First-principles data

Q: What does PBE give for a zinc blende indium phosphide(1 1 0) slab [F-43m] (8.4 Å film)?
A: The ionization potential is 5.24 eV.
In experiments on it, the ionisation energy is 5.68 eV (single crystal, (110) face, photoelectric threshold).

Task: estimate the PBE result for a neutral silicon-site vacancy in ZrCuSiP [P4/nmm] (32-atom cell).
Answer: density of states within about 0.4 eV of the Fermi level 0.218 states/eV per atom

Task: estimate the PBE result for TlSe (thallium monoselenide) [P63/mmc].
Answer: lattice constant a 5.164 Å, lattice constant c 5.913 Å, density 6.890 g/cm³, mean distance to the nearest neighbour 2.956 Å and shortest distance between two atoms 2.956 Å
Experiment gives TlSe (tetragonal, I4/mcm) a density of 8.2 g/cm³.

Q: What does HSE06 give for In substituting for Cd (site 6 of 8) in Cd8Se3Te5 [Pm] (6.25% In) (remark: doubtful)?
A: The calculated widest gap near the Fermi level is 0.478 eV, the net spin moment of the cell is 0.453 μB and the largest spin moment on one atom is 0.092 μB.

Task: estimate the PBE result for a nanosheet of ordered Sb2Te0.75S2.25.
Answer: mean electron effective mass 0.20 electron masses

Task: estimate the PET-OMat-S (machine-learned potential) result for IrPt3GeSi3 [Pm].
Answer: bulk modulus 178 GPa

Q: What does r2SCAN give for a cesium tin(IV) iodide double perovskite(1 1 1) slab (7.0 Å film) (remark: doubtful: it includes the strain energy of another functional's geometry)?
A: The surface energy is 0.06 J/m².

Q: What does LDA give for a substitutional silicon impurity at the aluminum site (next to 3 Ag, 6 Al, 1 Ni and 1 Pt) in PtNiAg2Al6 [Cm] (8.33% Si)?
A: The density of states within about 0.4 eV of the Fermi level is 0.235 states/eV per atom.

Task: estimate the PBE result for a rutile germanium dioxide(1 0 0) slab (4.5 Å film).
Answer: electron affinity 6.08 eV

Task: estimate the HSE06@PBE result for a nanosheet of Sb2S3 (antimony trisulfide) [R-3m] (1 layer).
Answer: ionization potential 6.04 eV

Task: estimate the PBE+D3(BJ) result for α-titanium trichloride.
Answer: lattice constant a 5.940 Å, lattice constant c 17.45 Å, density 2.882 g/cm³, mean distance to the nearest neighbour 2.411 Å and mean spacing of the layers 5.816 Å
In experiments on TiCl3 (R-3), a = 6.122, c = 17.5 Å (α, hexagonal axes of rhombohedral cell) and the density is 2.66 g/cm³ (α, 293 K, pycnometry).

Q: What does HSE06@PBE give for a NaBiSe2(11-20) slab [R3m] (4.9 Å film)?
A: The calculated band gap is 2.08 eV.

Q: What does PBE give for a delafossite PdCoO2(11-20) slab (4.3 Å film)?
A: The surface energy is 1.49 J/m².

Task: estimate the PBEsol result for a substitutional zirconium impurity at the titanium site (site 1 of 2) in ordered Hf0.4Ti0.6N [R-3m] (16.7% Zr).
Answer: lattice constant a 3.096 Å, lattice constant c 37.63 Å, mean distance from the doped site to its 6 nearest neighbours 2.277 Å and change in volume per atom 2.421 %

Q: What does PBE give for a substitutional vanadium impurity at the tungsten site in ordered W0.5Mo0.5S2 [P-6m2] (1 in 4) (remark: doubtful: it includes the strain energy of another functional's geometry)?
A: The substitution energy is -0.08 eV.

Q: What does LDA give for a neutral niobium-site vacancy in Hf3Nb2Ga3 [P63/mcm] (32-atom cell, from the pure elements)?
A: The formation energy is 3.38 eV.

Task: estimate the PBE result for a substitutional zinc impurity at the cobalt site (next to 6 Co, 1 Ge and 6 Si) in ordered CoGe0.25Si0.75 [R3] (1 in 16) (remark: doubtful: it includes the strain energy of another functional's geometry).
Answer: substitution energy 2.29 eV

Task: estimate the PBE result for a TaVO5(0 1 0) slab [P21/m] (7.5 Å film).
Answer: mean distance to the nearest neighbour 1.774 Å, distance between the film's outermost nuclei 6.246 Å and shortest distance between two atoms 1.608 Å

Q: What does r2SCAN give for an AlTaCSi(11-20) slab [R3m] (7.6 Å film) (remark: doubtful: it includes the strain energy of another functional's geometry)?
A: The surface energy is 1.79 J/m².

Q: What does PBEsol+D3(BJ) give for ordered ZnTe0.25Se0.25S0.5 [P-42m]?
A: The bulk modulus is 71 GPa.

Q: What does PBEsol give for a substitutional arsenic impurity at the tin site (site 4 of 6) in ordered Si0.5Sn0.5 [P3m1] (1 in 18)?
A: The lattice constant a is 4.195 Å, the lattice constant c is 20.90 Å, the mean distance from the doped site to its 4 nearest neighbours is 2.540 Å and the change in volume per atom is -0.992 %.

Q: What does HSE06@PBE give for a (100) film of SiO2 (about 8 Å thick, with S for the outermost O)?
A: The electron affinity is 3.27 eV.

Q: What does PBEsol give for a TaW2C3(11-20) slab [P-6m2] (7.3 Å film)?
A: The mean distance to the nearest neighbour is 2.108 Å, the distance between the film's outermost nuclei is 5.829 Å and the shortest distance between two atoms is 2.018 Å.

Q: What does r²SCAN+SOC give for Ti substituting for Hf (8-fold site) in Hf5GaSn3 [P63/mcm] (1 in 20)?
A: The density of states within about 0.4 eV of the Fermi level is 0.525 states/eV per atom.

Task: estimate the PBE result for WGe2 (tungsten digermanide) [I4/mmm].
Answer: density of states within about 0.2 eV of the Fermi level 0.280 states/eV per atom and mean Fermi velocity 4.635 10⁵ m/s

Task: estimate the r2SCAN result for a substitutional selenium impurity at the phosphorus site (next to 6 Mn and 3 Ni) in MnNiP [P-62m] (1 in 9).
Answer: density of states within about 0.4 eV of the Fermi level 0.469 states/eV per atom, spin polarisation near the Fermi level -0.22 %, net spin moment of the cell 33.46 μB and largest spin moment on one atom 3.589 μB

Task: estimate the vdW-DF2 result for an ordered MnS0.5Se0.5(11-20) slab [P3m1] (8.0 Å film) (remark: not the ground state; doubtful: it includes the strain energy of another functional's geometry).
Answer: surface energy 0.55 J/m²

Task: estimate the PBE+D3(BJ) result for Cl substituting for Se (site 1 of 4) in TiMoS2Se2 [P3m1] (1 in 12).
Answer: lattice constant a 3.283 Å, lattice constant c 24.41 Å, mean distance from the doped site to its 3 nearest neighbours 2.490 Å and change in volume per atom -0.377 %

Task: estimate the PBEsol result for FeCo2NiB2 [Cm].
Answer: volume 8.5 Å³ per atom

Q: What does PBEsol give for Si2CGe [R3m]?
A: The volume is 14.7 Å³ per atom.

Task: estimate the PBE result for a substitutional iron impurity at the zinc site in ordered Mg0.5Zn0.5O [P-4m2] (1 in 8).
Answer: lattice constant a 3.298 Å, lattice constant c 4.520 Å, mean distance from the doped site to its 4 nearest neighbours 1.999 Å and change in volume per atom 0.187 %

Q: What does r2SCAN give for MgCd2SeTe2 [P3m1]?
A: The lattice constant a is 4.499 Å and the lattice constant c is 11.04 Å.